AlGa4Sb5 in R3m / PET-MAD-S 1.6 (machine-learned potential) / modulus of rigidity (Hill average) 27.84 GPa / Young's modulus (Voigt–Reuss–Hill average) 70.28 GPa / C11 91.63 GPa / C12 30.54 GPa / C13 25.14 GPa / C33 98.06 GPa
As2ScV in R-3m / PET-OMat-S (machine-learned potential) / modulus of rigidity (Hill average) 43.78 GPa / Young's modulus (Voigt–Reuss–Hill average) 113.2 GPa / C11 141.7 GPa / C12 55.65 GPa / C13 72.45 GPa / C33 137.8 GPa